First-principles data

Q: What does DFT (r2SCAN) give for AuCuSb [P4/nmm]?
A: The energy width ΔE of the hyperbolic window is 0.00 eV and the mean imaginary part of the interband dielectric function from 800 to 2500 nm is 26.

Q: What does DFT (r2SCAN) give for Y3Cu7Zn2 [R-3m]?
A: The energy width ΔE of the hyperbolic window is 0.00 eV and the mean imaginary part of the interband dielectric function from 800 to 2500 nm is 54.

Q: What does DFT (r2SCAN) give for PdIr<sub>2</sub>Mg<sub>2</sub>Sc<sub>5</sub> [P4/mbm]?
A: The energy width ΔE of the hyperbolic window is 0.00 eV and the mean imaginary part of the interband dielectric function from 800 to 2500 nm is 38.

Task: estimate the DFT (r2SCAN) result for PtPd<sub>9</sub>La<sub>3</sub>B<sub>2</sub> [P-3m1].
Answer: energy width ΔE of the hyperbolic window 0.00 eV and mean imaginary part of the interband dielectric function from 800 to 2500 nm 35

Q: What does DFT (r2SCAN) give for Al<sub>3</sub>Pd<sub>4</sub>La<sub>2</sub>Ge [P-4m2]?
A: The energy width ΔE of the hyperbolic window is 0.00 eV and the mean imaginary part of the interband dielectric function from 800 to 2500 nm is 43.

Q: What does DFT (r2SCAN) give for LaAgAl4 [C2/m]?
A: The energy width ΔE of the hyperbolic window is 0.00 eV and the mean imaginary part of the interband dielectric function from 800 to 2500 nm is 55.

Q: What does DFT (r2SCAN) give for Zn<sub>3</sub>Cu<sub>2</sub>Zr<sub>3</sub> [P-62m]?
A: The energy width ΔE of the hyperbolic window is 0.00 eV and the mean imaginary part of the interband dielectric function from 800 to 2500 nm is 33.

Q: What does DFT (r2SCAN) give for Ni<sub>9</sub>TiSb<sub>2</sub> [P4/mmm]?
A: The energy width ΔE of the hyperbolic window is 0.00 eV and the mean imaginary part of the interband dielectric function from 800 to 2500 nm is 49.

Task: estimate the DFT (r2SCAN) result for Al<sub>3</sub>Au<sub>4</sub>CuY<sub>2</sub> [P-4m2].
Answer: energy width ΔE of the hyperbolic window 0.00 eV and mean imaginary part of the interband dielectric function from 800 to 2500 nm 38

Q: What does DFT (r2SCAN) give for PtSr<sub>2</sub>LiN<sub>2</sub> [Pmmm]?
A: The energy width ΔE of the hyperbolic window is 1.77 eV and the mean imaginary part of the interband dielectric function from 800 to 2500 nm is 0.37.

Task: estimate the DFT (r2SCAN) result for AuCu<sub>5</sub>Sc<sub>6</sub> [Cmmm].
Answer: energy width ΔE of the hyperbolic window 0.00 eV and mean imaginary part of the interband dielectric function from 800 to 2500 nm 23

Task: estimate the DFT (r2SCAN) result for SrRh3Si2 [Imma].
Answer: energy width ΔE of the hyperbolic window 0.00 eV and mean imaginary part of the interband dielectric function from 800 to 2500 nm 21

Q: What does DFT (r2SCAN) give for In<sub>4</sub>Sr<sub>2</sub>Ba [Immm]?
A: The energy width ΔE of the hyperbolic window is 0.34 eV and the mean imaginary part of the interband dielectric function from 800 to 2500 nm is 17.

Q: What does DFT (r2SCAN) give for SnAg<sub>3</sub>Ca<sub>2</sub> [Fmmm]?
A: The energy width ΔE of the hyperbolic window is 0.00 eV and the mean imaginary part of the interband dielectric function from 800 to 2500 nm is 36.

Q: What does r2SCAN+rVV10 give for La<sub>5</sub>Sb<sub>4</sub>S [Immm]?
A: The energy width ΔE of the hyperbolic window is 0.00 eV and the mean imaginary part of the interband dielectric function from 800 to 2500 nm is 3.1.

Task: estimate the DFT (r2SCAN) result for SnTiS<sub>2</sub> [R-3m].
Answer: energy width ΔE of the hyperbolic window 0.19 eV and mean imaginary part of the interband dielectric function from 800 to 2500 nm 22

Q: What does DFT (r2SCAN) give for Sc<sub>3</sub>BiN<sub>2</sub> [P6<sub>3</sub>/mmc]?
A: The energy width ΔE of the hyperbolic window is 0.00 eV and the mean imaginary part of the interband dielectric function from 800 to 2500 nm is 31.

Q: What does DFT (r2SCAN) give for AgSeS [P2/m]?
A: The energy width ΔE of the hyperbolic window is 0.00 eV and the mean imaginary part of the interband dielectric function from 800 to 2500 nm is 7.3.

Task: estimate the DFT (r2SCAN) result for CuPd<sub>6</sub>Mo [P4/mmm].
Answer: energy width ΔE of the hyperbolic window 0.00 eV and mean imaginary part of the interband dielectric function from 800 to 2500 nm 65

Task: estimate the DFT (r2SCAN) result for Al<sub>9</sub>Mg<sub>2</sub>Sr [R-3m].
Answer: energy width ΔE of the hyperbolic window 0.00 eV and mean imaginary part of the interband dielectric function from 800 to 2500 nm 76

Q: What does DFT (r2SCAN) give for Ag<sub>3</sub>PdY<sub>4</sub> [P4/mmm]?
A: The energy width ΔE of the hyperbolic window is 0.00 eV and the mean imaginary part of the interband dielectric function from 800 to 2500 nm is 24.

Task: estimate the r2SCAN+rVV10 result for Cu<sub>2</sub>AgSe<sub>2</sub> [P-3m1].
Answer: energy width ΔE of the hyperbolic window 1.26 eV and mean imaginary part of the interband dielectric function from 800 to 2500 nm 9.4

Q: What does DFT (r2SCAN) give for Ni<sub>2</sub>SbTe [P-6m2]?
A: The energy width ΔE of the hyperbolic window is 0.00 eV and the mean imaginary part of the interband dielectric function from 800 to 2500 nm is 48.

Q: What does DFT (r2SCAN) give for Y<sub>3</sub>SbS<sub>2</sub> [P-3m1]?
A: The energy width ΔE of the hyperbolic window is 0.00 eV and the mean imaginary part of the interband dielectric function from 800 to 2500 nm is 19.

Q: What does DFT (r2SCAN) give for Ga<sub>8</sub>Pt<sub>3</sub>Pd<sub>2</sub> [Cmmm]?
A: The energy width ΔE of the hyperbolic window is 0.00 eV and the mean imaginary part of the interband dielectric function from 800 to 2500 nm is 43.

Task: estimate the DFT (r2SCAN) result for Au<sub>4</sub>Nb [I4/mmm].
Answer: energy width ΔE of the hyperbolic window 0.00 eV and mean imaginary part of the interband dielectric function from 800 to 2500 nm 38

Task: estimate the DFT (r2SCAN) result for Mg2PdSn [P63/mmc].
Answer: energy width ΔE of the hyperbolic window 0.21 eV and mean imaginary part of the interband dielectric function from 800 to 2500 nm 18

Task: estimate the r2SCAN+rVV10 result for Y6GeBi2Te3 [C2/m].
Answer: energy width ΔE of the hyperbolic window 0.00 eV and mean imaginary part of the interband dielectric function from 800 to 2500 nm 3.4

Q: What does DFT (r2SCAN) give for PtY<sub>2</sub>S [R-3m]?
A: The energy width ΔE of the hyperbolic window is 0.00 eV and the mean imaginary part of the interband dielectric function from 800 to 2500 nm is 18.

Q: What does DFT (r2SCAN) give for In<sub>4</sub>PtRh [P4/mmm]?
A: The energy width ΔE of the hyperbolic window is 0.00 eV and the mean imaginary part of the interband dielectric function from 800 to 2500 nm is 22.

Q: What does DFT (r2SCAN) give for Sr2Au3Bi [Fmmm]?
A: The energy width ΔE of the hyperbolic window is 0.15 eV and the mean imaginary part of the interband dielectric function from 800 to 2500 nm is 22.

Task: estimate the DFT (r2SCAN) result for Sn<sub>8</sub>AgSr<sub>2</sub> [P4/mmm].
Answer: energy width ΔE of the hyperbolic window 0.00 eV and mean imaginary part of the interband dielectric function from 800 to 2500 nm 71